Simulation summary

Sr2FeMoO6 [I4/m], (100) surface, 5.5 Å film; hybrid DFT (HSE06); net magnetic moment: 0.40 μB per atom